Within PBEsol, ordered Ga2Si0.5Ge0.5S (No. 82) is found to have a formation energy from the elements of -0.29 eV atom⁻¹.
Within PBEsol, ordered Mg0.5Zn0.5Se (No. 33) is found to have a cell volume per atom of 24.2 A^3/atom.
Within PET-MAD-S 1.6 (machine-learned potential), Be1 Cd6 S7 (No. 160) is found to have an elastic tensor component C44 of 14.56 GPa, a Poisson's ratio (Hill) of 0.403, a polycrystalline P-wave velocity of 4.170 km s⁻¹, an aggregate shear-wave velocity V_S of 1.681 km s⁻¹ and an elastic-constant Debye temperature T_D of 197.2 K.
lithium zinc phosphate (LiZnPO4) (No. 82) was studied in optB88-vdW+U, where its computed minimum direct band gap equals 5.553 eV.
La1 Rh2 Zn3 (No. 191) was studied in r2SCAN, where its room-temperature resistivity equals 21.2 μΩ-cm.
Au1 V6 Zn1 (No. 200) was studied in PBEsol, where its cell volume per atom equals 13.5 A^3/atom.
Within SevenNet-0 (machine-learned potential), Al1 Cu1 S1 Se1 (No. 9) is found to have a cell volume per atom of 20.4 A^3/atom.
ordered CaMgSn0.5Ge0.5 (No. 74) was studied in LDA, where its cell volume per atom equals 24.5 A^3/atom.
Within mBJ, Cs2TlVSe4 (I-42m) (remark: doubtful) is found to have a hole effective mass m_h* harmonically averaged over directions of 1.488 m_e.
Within PBEsol+DMFT, Hf2TiS6 (P-3m1) (-1% biaxial strain in the (0001) plane) is found to have a computed band gap E_g of 0.59 eV.
ordered Hf0.5Zr0.5Br4 (No. 3) was studied in HSE06+D3, where its lattice parameter a equals 6.597 Å, its b equals 8.047 Å, its c-axis length equals 6.876 Å, its D_calc equals 4.351 g/cm3, its ⟨d_NN⟩ equals 2.533 Å and its conventional unit cell angle β equals 108.1 deg.
ordered Na0.5Li0.5BeSb (No. 164) was studied in WC, where its computed band gap E_g equals 0.86 eV.
ordered TaW0.5Mo0.5C2 (No. 38) was studied in PBEsol, where its cell volume per atom equals 10.8 A^3/atom.
ordered Si0.5Sn0.5 (No. 187) ((0001) biaxial strain, ε = +2%) was studied in PBEsol, where its cell volume per atom equals 27.7 A^3/atom.
Within M06-SX, As1 B2 P1 (No. 115) (superlattice period 1 + 1) is found to have a computed band gap E_g of 1.72 eV.
In experiments on SiO2 (quartz, P3121), the band gap is 9.0 eV (approximate). SiO2 (I-42d) was studied in HSE06, where its computed band gap E_g equals 7.72 eV.
Within r2SCAN, Cd1 Na2 S1 Se3 Sn1 (No. 1) is found to have an average bond length from Se to its 4 closest atoms of 2.747 Å.
Within PET-MAD-S 1.6+D3(BJ) (machine-learned potential), In2GaP2As (I-4m2) (+3% biaxial strain in the (001) plane) is found to have a cell volume per atom of 24.9 A^3/atom.
ordered Sc0.5In0.5N (No. 160) was studied in AM05, where its computed band gap E_g equals 1.29 eV.
V3 W2 (No. 69) (at the lattice parameters of Ta2V3) was studied in AM05, where its density of states within about 0.2 eV of the Fermi energy equals 1.132 states/eV per atom.
Within r2SCAN, Al2 Ga1 In1 N3 P1 (No. 6) is found to have a cell volume per atom of 13.9 A^3/atom.
As4 Co1 Ni1 W2 (No. 164) was studied in PBEsol (remark: without LO-TO splitting), where its ω_max(Γ) equals 278 cm^-1.
Within optB88-vdW, Mo1 Nb2 Zn1 (No. 123) is found to have a density of states within about 0.2 eV of the Fermi energy of 0.547 states/eV per atom.
Co2Ni3Ru3 (Immm) was studied in HSE06, where its computed band gap E_g equals 0.00 eV.
Within rev-vdW-DF2, Ti2Pd3Ag (P4mm) is found to have a density of states within about 0.2 eV of the Fermi energy of 0.449 states/eV per atom.
ordered MgS0.25Te0.75 (No. 160) was studied in HSE06, where its cell volume per atom equals 30.7 A^3/atom.
Al1 Ga3 In3 Sb7 (No. 160) was studied in PBEsol, where its lowest q = 0 optical phonon frequency ν_opt (minus sign if imaginary) equals 21.57 cm^-1.
Within r2SCAN, Co1 Fe1 Ga1 V1 (No. 216) (remark: doubtful) is found to have a magnetic moment per atom of 0.27 μ_B/atom.
Within PBEsol, K1 Li1 O4 Zn3 (No. 8) is found to have a cell volume per atom of 12.2 A^3/atom.
Within LDA, ordered InGa0.5Al0.5O3 (No. 187) is found to have an average electron effective mass of 0.23 m_e.
Within r2SCAN, ordered Mg0.75Zn0.25O (No. 47) ((001) biaxial strain, ε = -2.4%) is found to have a distance from Mg to its farthest first-shell neighbor of 2.103 Å and an ε_⊥ (normal to the (001) plane) of 1.393 %.
Within HSE06, HfZrMo2Ge2 (I4mm) is found to have a lowest q = 0 optical phonon frequency ν_opt (minus sign if imaginary) of 105.1 cm^-1.